Si dangling bond (backed by three C) with added OH near the interface of Al2O3 on 4H-SiC(0001), depth 0.9 Å in the 4H-SiC, Al2O3 on Si-face (0001), interface 1
functional: DFT-r2SCAN
remark: one site in one model; shallow levels aren't counted; a lower structure may be missing; the passivant also bonds to other atoms; its depth differs with its charge
stable charge state q for all Fermi levels in the 4H-SiC gap: 0.00 e

C dangling bond (backed by three Si, a C adatom on the hollow site) with added H near the interface of SiO2 on the polar faces of 4H-SiC (model 3), a-SiO2, 0.4 Å from interface 1 with the Si-terminated (0001) face of 4H-SiC
functional: DFT-HSE06
remark: one site in one model; shallow levels aren't counted; a lower structure may be missing
stable charge state q for all Fermi levels in the 4H-SiC gap: 0.00 e